Simulation summary

r2SCAN predicts that Sc₅Si₃ [P6₃/mcm] has a Wulff shape elongation of 1, a degree of flatness of the equilibrium particle shape of 1.24, a fractional area of the dominant set of symmetry-equivalent faces on the Wulff polyhedron of 27 %, an average surface energy γ_avg of the Wulff particle of 1.56 J/m^2, a 5 nm particle formation energy of -0.572 eV per atom and a Wulff shape sphericity Ψ of 0.97.

r2SCAN+D4 predicts that Ge3I4Br2 [P21/c] has a Wulff shape elongation of 1.08, a degree of flatness of the equilibrium particle shape of 1.87, a fractional area of the dominant set of symmetry-equivalent faces on the Wulff polyhedron of 42 % and a Wulff shape sphericity Ψ of 0.86.

r2SCAN+rVV10 gives Sr₅CsN₁₀ [Cmmm] a Wulff shape elongation of 1.37, a degree of flatness of the equilibrium particle shape of 2.09, a fractional area of the dominant set of symmetry-equivalent faces on the Wulff polyhedron of 55 %, an average surface energy γ_avg of the Wulff particle of 0.35 J/m^2 and a 5 nm particle formation energy of -0.581 eV per atom.

r2SCAN gives Sc₂SbSe [Fd3̄m] a Wulff shape elongation of 1, a degree of flatness of the equilibrium particle shape of 1, a fractional area of the dominant set of symmetry-equivalent faces on the Wulff polyhedron of 100 %, an average surface energy γ_avg of the Wulff particle of 0.49 J/m^2 and a 5 nm particle formation energy of -1.354 eV per atom.

r2SCAN+rVV10 predicts that LiMg2AlTeSe3 [P-3m1] has a Wulff shape elongation of 1, a degree of flatness of the equilibrium particle shape of 4.25, a fractional area of the dominant set of symmetry-equivalent faces on the Wulff polyhedron of 68 %, an average surface energy γ_avg of the Wulff particle of 0.25 J/m^2, a 5 nm particle formation energy of -1.142 eV per atom and a Wulff shape sphericity Ψ of 0.63.

r2SCAN predicts that C40 TaSi₂ [P6₄22] has a Wulff shape elongation of 1.1, a degree of flatness of the equilibrium particle shape of 1, an average surface energy γ_avg of the Wulff particle of 2.06 J/m^2, a 5 nm particle formation energy of -0.226 eV per atom and a Wulff shape sphericity Ψ of 0.95.

r2SCAN gives Ni₂Ca₂O₅ [Pbam] a Wulff shape elongation of 1.04, a degree of flatness of the equilibrium particle shape of 1.2, an average surface energy γ_avg of the Wulff particle of 1.09 J/m^2 and a 5 nm particle formation energy of -1.893 eV per atom.

r2SCAN gives Ti₆C₅Sb [P6₃/mmc] a Wulff shape elongation of 1, a degree of flatness of the equilibrium particle shape of 2.63, a fractional area of the dominant set of symmetry-equivalent faces on the Wulff polyhedron of 54 %, an average surface energy γ_avg of the Wulff particle of 1.52 J/m^2, a 5 nm particle formation energy of -0.738 eV per atom and a Wulff shape sphericity Ψ of 0.78.

r2SCAN predicts that Co2Pt9 [I4/mmm] has a Wulff shape elongation of 1, a degree of flatness of the equilibrium particle shape of 1.18, an average surface energy γ_avg of the Wulff particle of 1.77 J/m^2, a 5 nm particle formation energy of 0.133 eV per atom and a Wulff shape sphericity Ψ of 0.92.

r2SCAN gives thortveitite (Sc₂Si₂O₇) [C2/m] a Wulff shape elongation of 1.12, a degree of flatness of the equilibrium particle shape of 1.34, a fractional area of the dominant set of symmetry-equivalent faces on the Wulff polyhedron of 46 %, an average surface energy γ_avg of the Wulff particle of 1.20 J/m^2, a 5 nm particle formation energy of -3.325 eV per atom and a Wulff shape sphericity Ψ of 0.89.

r2SCAN predicts that Ru4Si3 [Pnma] has a Wulff shape elongation of 1.02, a degree of flatness of the equilibrium particle shape of 1, a fractional area of the dominant set of symmetry-equivalent faces on the Wulff polyhedron of 32 %, an average surface energy γ_avg of the Wulff particle of 2.19 J/m^2, a 5 nm particle formation energy of -0.333 eV per atom and a Wulff shape sphericity Ψ of 0.94.

r2SCAN gives α-Zr₅Si₄ a Wulff shape elongation of 1.03, a degree of flatness of the equilibrium particle shape of 1, a fractional area of the dominant set of symmetry-equivalent faces on the Wulff polyhedron of 30 %, an average surface energy γ_avg of the Wulff particle of 1.95 J/m^2, a 5 nm particle formation energy of -0.673 eV per atom and a Wulff shape sphericity Ψ of 0.97.

r2SCAN+rVV10 predicts that Ni₇La₂Ca₃ [R3m] has a Wulff shape elongation of 1, a degree of flatness of the equilibrium particle shape of 2.48, a fractional area of the dominant set of symmetry-equivalent faces on the Wulff polyhedron of 51 %, an average surface energy γ_avg of the Wulff particle of 0.85 J/m^2, a 5 nm particle formation energy of 0.020 eV per atom and a Wulff shape sphericity Ψ of 0.81.

r2SCAN gives Li2Pt2Ti2O9 [P-3c1] (remark: with most of the surface rearranged) a Wulff shape elongation of 1, a degree of flatness of the equilibrium particle shape of 1.02, an average surface energy γ_avg of the Wulff particle of 1.37 J/m^2, a 5 nm particle formation energy of -1.895 eV per atom, a Wulff shape sphericity Ψ of 0.95 and an area fraction of {0001} facets in the Wulff shape of 0.0 %.

r2SCAN gives Nb₃SiC [Cmcm] a Wulff shape elongation of 1.27, a degree of flatness of the equilibrium particle shape of 1.01, a fractional area of the dominant set of symmetry-equivalent faces on the Wulff polyhedron of 58 %, an average surface energy γ_avg of the Wulff particle of 2.27 J/m^2, a 5 nm particle formation energy of -0.434 eV per atom and a Wulff shape sphericity Ψ of 0.89.

r2SCAN predicts that Hf₇RbN₈ [R3̄m] has a Wulff shape elongation of 1.

r2SCAN+rVV10 gives Sn₄Sc₄Ba₅NaRb [I4mm] a Wulff shape elongation of 1, a degree of flatness of the equilibrium particle shape of 2.99, a fractional area of the dominant set of symmetry-equivalent faces on the Wulff polyhedron of 59 %, an average surface energy γ_avg of the Wulff particle of 0.37 J/m^2, a 5 nm particle formation energy of -0.404 eV per atom and a Wulff shape sphericity Ψ of 0.75.

r2SCAN gives Sn₄Rh₂MnRb₃O₁₄ [P1̄] (remark: with most of the surface rearranged) a Wulff shape elongation of 1.1, a degree of flatness of the equilibrium particle shape of 2.44, an average surface energy γ_avg of the Wulff particle of 0.64 J/m^2 and a 5 nm particle formation energy of -1.599 eV per atom.

r2SCAN predicts that Dy₂O₃ [Ia3̄] has a Wulff shape elongation of 1, a degree of flatness of the equilibrium particle shape of 1, an average surface energy γ_avg of the Wulff particle of 1.10 J/m^2, a 5 nm particle formation energy of -3.765 eV per atom and a Wulff shape sphericity Ψ of 0.85.

r2SCAN gives MgGa2GeN4 [I-42m] a Wulff shape elongation of 1.01, a degree of flatness of the equilibrium particle shape of 1, a fractional area of the dominant set of symmetry-equivalent faces on the Wulff polyhedron of 63 %, an average surface energy γ_avg of the Wulff particle of 2.02 J/m^2, a 5 nm particle formation energy of -0.465 eV per atom and a Wulff shape sphericity Ψ of 0.91.

r2SCAN gives Ru₃Y₂Si₃ [Pmmn] a Wulff shape elongation of 1.01, a degree of flatness of the equilibrium particle shape of 1.14, a fractional area of the dominant set of symmetry-equivalent faces on the Wulff polyhedron of 38 %, an average surface energy γ_avg of the Wulff particle of 1.68 J/m^2, a 5 nm particle formation energy of -0.550 eV per atom and a Wulff shape sphericity Ψ of 0.95.

r2SCAN gives NaLiPt4Al8 [P-3m1] a Wulff shape elongation of 1, a degree of flatness of the equilibrium particle shape of 7.12, a fractional area of the dominant set of symmetry-equivalent faces on the Wulff polyhedron of 79 %, an average surface energy γ_avg of the Wulff particle of 0.39 J/m^2, a 5 nm particle formation energy of -0.775 eV per atom and a Wulff shape sphericity Ψ of 0.52.

r2SCAN gives Ti₁₉N₂₀ [I4/m] a Wulff shape elongation of 1, a degree of flatness of the equilibrium particle shape of 1.01, a fractional area of the dominant set of symmetry-equivalent faces on the Wulff polyhedron of 54 %, an average surface energy γ_avg of the Wulff particle of 1.51 J/m^2, a 5 nm particle formation energy of -1.781 eV per atom and a Wulff shape sphericity Ψ of 0.82.

r2SCAN+rVV10 predicts that KS₆ [P1] has a Wulff shape elongation of 1.12.

r2SCAN gives InSc₈Se₆S₆ [Pm] a Wulff shape elongation of 1.11, a degree of flatness of the equilibrium particle shape of 5.72, a fractional area of the dominant set of symmetry-equivalent faces on the Wulff polyhedron of 74 %, an average surface energy γ_avg of the Wulff particle of 0.18 J/m^2, a 5 nm particle formation energy of -1.894 eV per atom and a Wulff shape sphericity Ψ of 0.54.

r2SCAN+rVV10 gives AgMg2AlS4 [I-42m] a Wulff shape elongation of 1.08, a degree of flatness of the equilibrium particle shape of 1, a fractional area of the dominant set of symmetry-equivalent faces on the Wulff polyhedron of 42 %, an average surface energy γ_avg of the Wulff particle of 0.78 J/m^2, a 5 nm particle formation energy of -1.147 eV per atom and a Wulff shape sphericity Ψ of 0.94.

r2SCAN+U+rVV10 predicts that MoLa₃O₆ [R3̄] has a Wulff shape elongation of 1, a degree of flatness of the equilibrium particle shape of 1.05, a fractional area of the dominant set of symmetry-equivalent faces on the Wulff polyhedron of 31 %, an average surface energy γ_avg of the Wulff particle of 1.19 J/m^2, a 5 nm particle formation energy of -3.151 eV per atom and a Wulff shape sphericity Ψ of 0.92.

r2SCAN gives BaNb7O9 [P4/mmm] a Wulff shape elongation of 1, a degree of flatness of the equilibrium particle shape of 1.36, a fractional area of the dominant set of symmetry-equivalent faces on the Wulff polyhedron of 52 %, an average surface energy γ_avg of the Wulff particle of 1.38 J/m^2 and a 5 nm particle formation energy of -2.354 eV per atom.

r2SCAN gives BeZrHfGe₃Se [Cmcm] a Wulff shape elongation of 1.03 and a fractional area of the dominant set of symmetry-equivalent faces on the Wulff polyhedron of 59 %.

r2SCAN+rVV10 gives Mo₃NaSe₃ [Pnma] a Wulff shape elongation of 3.8, a degree of flatness of the equilibrium particle shape of 1.29, a fractional area of the dominant set of symmetry-equivalent faces on the Wulff polyhedron of 47 %, an average surface energy γ_avg of the Wulff particle of 0.36 J/m^2, a 5 nm particle formation energy of -0.636 eV per atom and a Wulff shape sphericity Ψ of 0.72.

r2SCAN gives Ti₂K₂O₅ [C2/m] a Wulff shape elongation of 1.83, a degree of flatness of the equilibrium particle shape of 1.3, a fractional area of the dominant set of symmetry-equivalent faces on the Wulff polyhedron of 42 %, an average surface energy γ_avg of the Wulff particle of 0.44 J/m^2, a 5 nm particle formation energy of -2.822 eV per atom and a Wulff shape sphericity Ψ of 0.82.

r2SCAN gives Ti₃B₄ [Immm] a Wulff shape elongation of 1.01, a degree of flatness of the equilibrium particle shape of 1.28, an average surface energy γ_avg of the Wulff particle of 2.91 J/m^2, a 5 nm particle formation energy of -0.761 eV per atom and a Wulff shape sphericity Ψ of 0.91.